A Cl atom (bonded to B; accepting 2 H bonds from N; one of 3 alike) of intact adsorbed BCl3 on (111)-oriented TiN with one NH on every N site of the next growth layer (surface coverage 1.08 nm⁻²) was studied in PBEsol ΔSCF on r2SCAN+rVV10 geometries (remark: its lab check passed, but had no case like this; an idealized termination), where its Cl 2p3/2 BE (vs. EF, one-point calibration to experiment) equals 199.11 eV.
Within RPBE//rev-vdW-DF2, the reaction SiH3N(CH3)2* → SiH2N(CH3)2* + H* on Si-terminated C54-TiSi2(111) precovered with 3.9 (Cp) per nm² (simulation cell of 1.82 nm² in the surface plane) (remark: the layer has a lower arrangement that the search missed; getting through the layer probably has a higher barrier) is found to have an apparent activation barrier, referenced to the gas-phase reactant of 1.81 eV.
CH₃CH₂OH(ads) → CH₂CH₂OH(ads) + H(ads) on Ru(0001) at a CH₂CHCHCH₂ precoverage of 2.0 nm⁻² (simulation cell of 1.02 nm² in the surface plane) was studied in RPBE//rev-vdW-DF2, where its activation energy of the reverse reaction from the separately adsorbed products equals 0.78 eV.
Within DD-RSH-CAM, F replacing Ge in ordered Ge₀.₂₅Si₀.₇₅ (P4̄m2) (chemically ordered alloy) (remark: a charge may not be stable; this method missed its lab check) is found to have a lowest value of q among the stable charge states of -1 e.
Within HSE, Al replacing Si complexed with a Si-on-Hf antisite defect in zircon-type hafnium(IV) silicate (charge -2, spin 1/2, about C1 symmetry, nucleus: Hf with 8 O at 2.07 to 2.25 Å, 3.15 Å from the atom with the most spin) (remark: the isotropic part lacks core polarization) is found to have an isotropic hyperfine coupling constant of ¹⁷⁷Hf of 4.85 MHz and a dipolar ¹⁷⁷Hf hyperfine coupling constant T (A∥ = a_iso + 2T) of 0.30 MHz.
Within rev-vdW-DF2, the band of the bend of OH bonded to Ga and In (mixed with the antisymmetric W-F stretch of F bonded to W; the 4th highest in wavenumber of 4 such; one mode per cell) at the reacting site before the step O-H* + O-WF5* → (O)2WF4* + HF (earlier: WF6 binds at O-H and loses F as HF) on a-InGaZnO₄ surface at a coverage of 6.9 OH/nm² (lateral cell size 1.2 nm²) (remark: not checked against measurements; one small patch, and a learned potential made the glass) is found to have an out-of-plane IR intensity per cell of 4.2 km/mol.
Ag on Si's site in 3C-SiC (F-43m) (net spin 2 μB at charge -1 and 1 μB at charge -2) was studied in DD-r2SCAN + one-dimensional multiphonon theory with HSE06 coupling (remark: the spin is unsure; from an extrapolated curve; such values missed their lab check badly, and real capture can be far faster), where its σn(T = 300 K) for direct multiphonon capture of an electron at a defect of charge -1 equals 4.7e-17 cm².
Within GGA-PBEsol, the band of the antisymmetric deformation of CH3 bonded to C (4 modes per cell) at the reacting site after the step O-H* + Hf(MeCp)2Me(OMe) → O-Hf(MeCp)2Me* + MeOH on α-cristobalite SiO2(101) with 4.9 single silanols per nm² (1.6 nm² cell) (remark: not checked against measurements; the product may have lower forms) is found to have an out-of-plane IR intensity per cell of 14 km/mol.
Within r2SCAN+rVV10, the reaction Zr(tfac)2* + F* + Htfac(g) → Zr(tfac)3* + HF(g) (tfac = trifluoroacetylacetonate) at a top Zr atom (originally bonded to 6 F; already out on the surface, 6.4 Å from its lattice site) on fluorinated (1̄11) facet of m-ZrO₂ carrying 18.0 F per square nanometre (restructured surface, 1.33 nm² supercell) (remark: not checked against measurements; crowded by its periodic images; includes a rearrangement of the surface; the surface has many rebuilt forms, and lower ones may exist; the surface is metastable, as it has a lower form) is found to have a ligand-uptake reaction energy of 0.25 eV.
Within PBEsol on rescaled r2SCAN geometries, cleavage through a sheet of Mn on Cu sites in the (111) plane of Cu (Fm-3m) (6.03 Mn per nm² or 1 per 3 primitive cells of the plane, neutral cell, cut between atomic planes 2.06 Å apart) (remark: not checked against measurements) is found to have a relaxed cleavage energy (sum over both faces) of 3.40 J/m^2.
Within HSE06 (relaxed in HSE06), a V_O filled by one H in amorphous In-Ge-O, In:Ge = 5:1 (site mean, EF set to the CBM, μ values = ½E(O₂) and ½E(H₂)) (remark: a learned potential made the glass; not checked against measurements; some of its traps are shallow in r2SCAN, and may ionise in a larger cell) is found to have a formation energy of the defect in the -1 charge state of 4.44 eV.
Zn replacing Sn complexed with interstitial H in rutile tin(IV) oxide (0 charge state, S = 1/2, symmetry close to C1) was studied in r2SCAN on HSE06 geometries, where its total hydrogen spin population equals 0.00 electrons, its total oxygen spin population equals 1.02 electrons, its total tin spin population equals -0.02 electrons and its total zinc spin population equals 0.00 electrons.
Randomly distributed N interstitials in zirconium disilicide (ZrSi₂) (Cmcm) (concentration of 5.9 per 100 host sites) was studied in LDA on PBEsol geometries (remark: the interstitials may not be on their most stable site), where its DOS at EF equals 0.27 states/(eV atom).
the reaction Al(CH3)* + H* → Al* + CH4* on Al-terminated Ni2Al3(10-11) was studied in RPBE//rev-vdW-DF2 (remark: this method puts whole depositions too far uphill), where its ΔEr (each adsorbed species calculated separately) equals 0.19 eV.
A gain peak (mostly the O-H stretch of OH bonded to three Y) in the infrared difference spectrum (after less before, reacting groups only, field normal to the surface, 20 cm-1 line width) of the step O-H* + MoO2Cl2 → O-MoO2Cl* + HCl on hydroxylated bixbyite Y₂O₃(111) surface with 3.1 bridging OH/nm² (lateral cell size 1.9 nm²) was studied in r2SCAN+rVV10 (remark: not checked against measurements; the product may have lower forms), where its IR band strength gained per cell, quoted for a single line with the same peak height equals 11 km/mol.
Within r2SCAN ΔSCF on r2SCAN+rVV10 geometries, a surface Hf atom (bonded to 6 O, and to S of the adsorbate; 1.1 Å below the adsorbate-free surface's top heavy atom) beside intact adsorbed BuSH on clean (1̄11)-oriented monoclinic HfO₂ surface (surface coverage 0.76 nm⁻²) (remark: its lab check passed, but had no case like this; its calibration, in a metal, may not carry over; less sure for a transition metal in a compound) is found to have an EB(Hf 4f7/2) (adsorbate-free surface E_vac = 0, calibrated to one experimental line) of 21.72 eV.
Within HSE06-D3//r2SCAN+rVV10, GaMe3 adsorbed on diamond(111), with one H on each top C atom (coverage 1.14 × 10¹⁴ cm⁻², molecular state) (remark: not checked against measurements) is found to have an adsorption energy, negative when adsorption is favourable of -0.49 eV.
Within r²SCAN, an O atom (bonded to 2 Ga and 1 Zn; 3.93 Å from the defect) at interstitial H (charge +1; as a hydroxyl; nearest metals Ga at 2.5 Å, Ga at 2.6 Å, Ga at 2.6 Å, Ga at 2.7 Å and Ga at 3.3 Å) in amorphous Ga-Zn oxide (Ga:Zn = 5:1) (remark: such values missed their lab check; a learned potential made the glass; includes a lasting rearrangement of the glass) is found to have an oxygen-17 quadrupolar coupling C_Q of 6.08 MHz and a quadrupolar asymmetry parameter ηQ of 0.84.
Within r2SCAN + Kubo-Greenwood on PBEsol geometries, amorphous solid Ta₃₆Al₂₄C₄₀ (melt-quenched, frozen ions) (remark: this method missed its lab check on glasses; some light atoms bonded to each other; a learned potential made the glass) is found to have a ρ_res of 232 μΩ·cm.
the reaction SiHCl3* → SiHCl2* + Cl* on Si-terminated tetragonal MoSi2(112) precovered with 3.6 (Cp) per nm² (simulation cell of 1.65 nm² in the surface plane) was studied in RPBE//rev-vdW-DF2 (remark: the barrier may be too high, as the path starts above the reactants' lowest state; the layer rearranges into a higher form than its reference, and a lower one may exist; the search may have missed a lower arrangement of the layer; DFT didn't follow the whole path), where its apparent activation barrier, referenced to the gas-phase reactant equals 3.32 eV.
ferroelectric t-KNbO₃(001) (P4mm) between (001)-oriented silver plates with no voltage across them (17 cation planes thick, ending in NbO2, fcc Ag strained to fit the film, started as one domain, polarity named as it started, planes counted from the interface that the polarization points away from) was studied in r2SCAN+rVV10 (remark: not checked against measurements; the film split into two opposed domains, so its polarization and field are only means), where its local cation–anion polar displacement normal to the interface at cation plane 7 equals 0.12 angstrom, its local cation–anion polar displacement normal to the interface at cation plane 8 equals 0.06 angstrom, its local cation–anion polar displacement normal to the interface at cation plane 9 equals 0.05 angstrom, its local cation–anion polar displacement normal to the interface at cation plane 10 equals 0.01 angstrom, its local cation–anion polar displacement normal to the interface at cation plane 11 equals -0.04 angstrom and its local cation–anion polar displacement normal to the interface at cation plane 12 equals -0.05 angstrom.
Within r²SCAN, Pd on Zr's site in monoclinic ZrO2 (P21/c) (net spin 0 μB at charge -2 and 1 μB at charge -3) (remark: such energies were too low in their lab check) is found to have a vertical defect-to-conduction-band transition energy, initial charge -3 of 1.78 eV.
Rh (Fm-3m) (in tension along [221], other stresses relaxed) was studied in RPBE (remark: past the first instability in r2SCAN), where its true stress at 8.8% tensile strain equals 20.7 GPa, its true stress at 10% tensile strain equals 21.2 GPa, its true stress at 11.2% tensile strain equals 20.9 GPa and its true stress at 12.5% tensile strain equals 19.1 GPa.
Within transition-state theory on r2SCAN+rVV10, the etch step (*Ge)2(*GeH)Ge(SH) + HF(g) → (*Ge)2GeF(SH) + *GeH2 (HF breaking the Ge-Ge dimer bond) on (2×1)-reconstructed Ge(100) with SH/H-capped dimers (one of each per dimer), every SH on the same side of the row (site Ge starting with bonds to S at 2.26 Å and to Ge at 2.45, 2.46, 2.50 Å, 1.28 nm² cell) (remark: this method missed its lab check on barriers) is found to have a log10(rate/s⁻¹) per free site, from the gas at 1 Torr and 25 °C of -14.6, a log10(rate/s⁻¹) per free site, from the gas at 1 Torr and 250 °C of -7.0, a log10(rate/s⁻¹) per free site, from the gas at 1 Torr and 600 °C of -2.8, a log10 of the rate constant (s⁻¹) from the adsorbed state at 25 °C of -12.7, a log10 of the rate constant (s⁻¹) from the adsorbed state at 250 °C of -1.7 and a log10 of the rate constant (s⁻¹) from the adsorbed state at 600 °C of 4.1.